Calculated properties

K₂PdI₆ [#87]; hybrid DFT (HSE06); theoretical minimum vertical gap between the valence and conduction bands: 0.94 eV
Mn₂Fe₃Ge₂ [#160]; DFT-PBE; maximum on-site magnetic moment: 2.53 μB; magnetization: 0.02 T; absolute spin polarisation at the Fermi level: 17 %; lowest energy among non-FM spin configurations, referenced to FM: -6 meV per magnetic atom
Cd₃PI₃ [#36]; DFT-PBE; mass density: 4.66 g cm⁻³; E_hull (compound itself excluded from the hull): -18 meV atom⁻¹; cohesive energy of the solid: 1.83 eV/atom
Tl2NiVF6 [I4/mmm]; DFT-PBE; theoretical electronic band gap: 0.00 eV
Y2NiGe2 [C2/m]; the RPA on formation and cohesion (on PBEsol's orbitals); compound formation energy from RPA total energies: -0.90 eV/atom
AgFeCl₅ [#2], element: Fe; r2SCAN+rVV10, contact part; Fermi contact hyperfine field at Fe: 18.1 T
Tl₂CdTe₄ [#82]; hybrid DFT (HSE06); theoretical minimum vertical gap between the valence and conduction bands: 0.71 eV
BaSrF4 [P-6]; DFT (r2SCAN); formation energy from the elements: -4.16 eV/atom